Calculated properties

| Crystal | Space group | Case | Theory | Remark | Result | experimental value |
|---|---|---|---|---|---|---|
| tetragonal Co6 Nb1 Ta1 | P4/mmm | - | PBEsol | doubtful: it includes the strain energy of another functional's geometry | energy of formation -0.23 eV per atom | - |
| tetragonal Mg1 O4 Pb1 Sn2 | I4mm | - | PBE+D3(BJ) | - | mean electronic relative permittivity 6.272; long-wavelength refractive index (mean over directions) 2.505 | - |
| hexagonal C1 Si1 | P6̄m2 | (112̄0)-oriented surface, 10.8 Å thick layer | HSE03 | - | ionization potential 5.38 eV | C1 Si1 (phase not stated): ionisation energy = 6.5 eV (approximate value) |
| orthorhombic Hf1 O4 Si1 | Cmmm | (010)-oriented surface, 6.5 Å thick layer | BLYP | - | calculated band gap 2.15 eV | bulk Hf1 O4 Si1 (amorphous): band gap = 6.0 eV |
| ZnIn2 | I4/mcm | - | PBE | - | density of states within about 0.2 eV of the Fermi level 0.399 states/eV per atom | - |
| CaSi2 | - | (11-20) film, about 12 Å thick, with Sr for the outermost Ca | PBEsol | - | work function 3.50 eV | - |
| BaNaP6 | Cm | Ta substituting for Na, 1 in 4 | PBEsol | - | density of states within about 0.4 eV of the Fermi level 0.295 states/eV per atom | - |
| orthorhombic Co1 Ir1 Ni1 Si6 | Imm2 | (100)-oriented surface, 5.7 Å thick layer | PBE | - | density of states within about 0.2 eV of the Fermi level 0.419 states/eV per atom | - |
| monoclinic In2 S1 Se1 | Cm | two-dimensional crystal, 1 ML | vdW-DF-cx | - | ionization potential 6.11 eV | - |
| orthorhombic Al5 W3 | Pmmm | substitutional cadmium impurity at the aluminum site (site 3 of 4), x_Cd = 5% | PBEsol | - | density of states within about 0.4 eV of the Fermi level 0.558 states/eV per atom | - |
| tetragonal As2 Co2 Sr1 | I4/mmm | (101)-oriented surface, 11.1 Å thick layer | PBE | - | mean distance to the nearest neighbour 2.457 Å; distance between the film's outermost nuclei 10.12 Å; shortest distance between two atoms 2.233 Å | - |
| Sn2GeSi | P3m1 | In substituting for Sn (next to 1 Si and 3 Sn), 25% In | LDA | - | calculated gap between filled and empty levels 0.000 eV | - |
| thenardite-type Ag₂SO₄ | - | (010)-oriented surface, 5.7 Å thick layer | r²SCAN | - | surface energy 0.36 J/m² | - |
| rhombohedral Cu1 Ga1 S1 Te1 | R3m | neutral interstitial sulfur, 28-atom simulation cell, with respect to the elemental phases | vdW-DF-cx | doubtful: it includes the strain energy of another functional's geometry | defect formation energy 1.39 eV | - |
| Cd2PI | R3m | (11-20) surface, 4.3 Å film | PBE+D3 | - | surface energy 0.35 J/m² | - |
| B20 CoGe | - | (001)-oriented surface, 7.0 Å thick layer | LDA | - | surface energy 1.70 J/m² | - |
| orthorhombic Ca2 Mg1 Pd1 Pt1 | Imm2 | (100)-oriented surface, 6.5 Å thick layer | PBE | - | density of states within about 0.2 eV of the Fermi level 0.457 states/eV per atom | - |
| tetragonal Ba1 Hf2 O6 Sr1 | I4̄2m | - | PBE | - | calculated band gap 3.98 eV | - |
| monoclinic Ag3 Cu1 In4 S8 | Pm | - | PBEsol | - | energy of formation -0.40 eV per atom | - |
| orthorhombic Mg2 S3 Se1 Zn2 | Pmm2 | - | LDA | - | hole mass (harmonic mean over directions) 0.745 m_e | - |
| orthorhombic Ge1 Si1 Ti1 | F222 | (110)-oriented surface, 6.4 Å thick layer | AM05 | doubtful: it includes the strain energy of another functional's geometry | surface energy 1.80 J/m² | - |
| hexagonal Br3 Cs1 V1 | P6₃/mmc | neutral bromine-site vacancy, 30 atoms per supercell | r2SCAN+D3(BJ) | not the ground state | net spin moment of the cell 19 μB; largest spin moment on one atom 2.735 μB | - |
| Lu2Fe3NiB4C2 | C222 | - | LDA | - | density of states within about 0.4 eV of the Fermi level 0.601 states/eV per atom; spin polarisation near the Fermi level -43.70 %; largest spin moment on one atom 1.384 μB; energy of mixing from LuNi2B2C and LuFe2B2C in the I4/mmm structure 9.707 meV/atom | - |
| rutile-type SiO₂ | - | (001)-oriented surface, 5.4 Å thick layer | PBEsol | - | electron affinity 4.00 eV | SiO2 (amorphous): electron affinity = 0.9 eV (300 K, approximate) |